{"compound": "HfZrO4 (hafnium zirconium oxide)", "space_group": "Pc", "system": "gallium-scandium pair (Ga_Hf–Sc_Hf), polar orthorhombic phase, Hf and Zr in alternate (001) planes, charge -1, spin 1/2, about C1 symmetry, nucleus: O with 1 Ga at 2.00 Å, 1 Zr at 2.34 Å and 1 Sc at 2.41 Å, with the most spin", "method": "PBEsol on HSE06 geometries", "remark": "this charge is never the stable one", "isotropic part of the ¹⁷O hyperfine tensor [MHz]": -25.7, "A_dip(¹⁷O) (A∥ = A_iso + 2A_dip) [MHz]": -90.3, "¹⁷O CQ [MHz]": -8.62, "∫(ρ↑ − ρ↓) dV over the atom's Voronoi cell [electrons]": 0.610}
{"compound": "monoclinic ZrO2", "space_group": "P21/c", "system": "F on O's site next to La on Zr's site, charge +1, spin 1/2, on the O site with 3 Zr at a mean 2.09 Å, about C1 symmetry, nucleus: O with 2 Zr at 2.06 to 2.12 Å, 1 O at 2.10 Å and 1 La at 2.36 Å, with the most spin", "method": "PBEsol on HSE06 geometries", "remark": "a lower, rearranged state exists", "isotropic part of the ¹⁷O hyperfine tensor [MHz]": -37.1, "A_dip(¹⁷O) (A∥ = A_iso + 2A_dip) [MHz]": -66.7, "¹⁷O CQ [MHz]": -6.35, "∫(ρ↑ − ρ↓) dV over the atom's Voronoi cell [electrons]": 0.418}